Simulation summary

ωB97M-V//ωB97X-D3(BJ) gives the gas-phase dissociation CF3CO⁻ → CF2CO⁻ (rearranged) + F (parent molecule: trifluoroacetyl radical) (remark: not checked against measurements) a ΔE<sub>diss</sub>(0 K) of 4.11 eV.